Calculated properties

* Pb$_2$HgSn$_3$Se$_6$ (C2/m, no. 12), -3% uniaxial strain along [010], other dimensions held: r2SCAN mean distance to the nearest neighbour 2.818 Å, shortest distance from Sn to its first shell of neighbours 2.736 Å
* BaZnAl$_3$ (I4mm, no. 107): MS-PBEl density of states within about 0.2 eV of the Fermi level 0.333 states/eV per atom
* zinc aluminum telluride (ZnAl$_2$Te$_4$) (P$\bar{4}$2m, no. 111): HSE06 calculated smallest direct gap 2.315 eV
* InScSeTe$_2$ (R$\bar{3}$m, no. 166): LDA (remark: doubtful: it includes the strain energy of another functional's geometry) formation energy -0.77 eV/atom
* BaMg$_2$P$_2$ (P$\bar{3}$m1, no. 164): PBEsol calculated smallest direct gap 1.705 eV
* sodium peroxide (NaO) (P6$_3$/mmc, no. 194): LDA formation energy -1.33 eV/atom; vs experiment: Na2O2 (hexagonal, P-62m): formation enthalpy = -513.2 kJ/mol (298 K)
* Ti$_3$Fe$_2$Ga (P4/mmm, no. 123): PBEsol lowest optical phonon at the zone centre (negative if imaginary) 96.00 cm⁻¹
* SrPdAuAg (I$\bar{4}$m2, no. 119): PBEsol lowest optical phonon at the zone centre (negative if imaginary) 67.78 cm⁻¹
* L12 Fe$_3$Ge, -3% uniaxial strain along [111], other dimensions held: HSE06 (remark: doubtful) energy relative to the unstrained cell 11.09 meV/atom
* CsKLiInCl6 (P3m1): TM volume 26.5 Å³/atom
* TiPtCu$_4$ (F$\bar{4}$3m, no. 216): r2SCAN+rVV10 formation energy -0.30 eV/atom
* 3R β-CuCNS (R3m): r2SCAN elastic constant C33 229.2 GPa, elastic constant C44 8.07 GPa, Poisson's ratio (Hill average) 0.360, longitudinal speed of sound in a polycrystal 5.013 km/s, transverse speed of sound in a polycrystal 2.347 km/s, elastic Debye temperature 306.3 K
* Rh3Al5 (P4mm): HISS calculated band gap 0.00 eV
* rutile-type iridium oxide, -3.6% biaxial strain in the (110) plane: r2SCAN density of states within about 0.2 eV of the Fermi level 0.441 states/eV per atom, Drude plasma energy (mean over directions) 3.906 eV, resistivity times mean free path, ρλ (mean over directions) 12.19 10⁻¹⁶ Ω m², energy relative to the unstrained cell 70.00 meV/atom, mean in-plane stress, positive in tension -31.41 GPa
* Ti$_6$CoSe$_2$ (P$\bar{6}$2m, no. 189): MACE-MPA-0 (machine-learned potential) bulk modulus 133 GPa
* HfSnSe$_2$Te$_2$ (C2/m, no. 12), +1% biaxial strain in the (100) plane: HSE06+D3(BJ) volume 27.2 Å³/atom
* Ti$_2$Nb$_4$N$_3$ (Cm, no. 8): PET-OMAD-S (machine-learned potential) volume 12.8 Å³/atom
* Hf$_2$VS$_3$Se$_3$ (P3m1, no. 156), on the lattice of Hf2SnS3Se3: rVV10 density of states within about 0.2 eV of the Fermi level 0.483 states/eV per atom, spin polarisation near the Fermi level 85.40 %, largest spin moment on one atom 1.367 μB
* BaCaScTaO$_6$ (F$\bar{4}$3m, no. 216): LDA highest zone-centre vibration of the computed cell 880.1 cm⁻¹
* TaVPd$_2$ (P4mm, no. 99): PBEsol volume 15.0 Å³/atom
* Cs2SnCl2I2 (I4/mmm), +0.8% biaxial strain in the (100) plane: r2SCAN volume 43.6 Å³/atom
* Cd$_2$SnGeAs$_4$ (I$\bar{4}$, no. 82): PET-MAD-S 1.6 (machine-learned potential) volume 26.8 Å³/atom
* GaAsSSe$_3$ (P1, no. 1): HSE06 mean electron effective mass 0.71 m_e
* Ga4Al3PAs6 (R3m): HSE06 (remark: without LO-TO splitting) highest zone-center phonon frequency 413 cm-1